Simulation summary

r2SCAN meta-GGA predicts that BaCu$_3$NbO$_5$ (space group P$\bar{1}$) has a cell volume per atom of 13.9 Å^3/atom.

r2SCAN+rVV10 predicts that Fr$_3$RaPt$_2$PbSb$_3$ (space group Pm) has a calculated density of 7.92 g/cm^3 and an E$_{compound}$ − E$_{competing}$ phases of 45 meV per atom.